Mn2Ge3O8 (C2/m), at 600 K; r²SCAN+U; frequency below which heat is carried in 100 nm grains (50%) 90 cm-1; frequency below which heat is carried in 100 nm grains (90%) 276 cm-1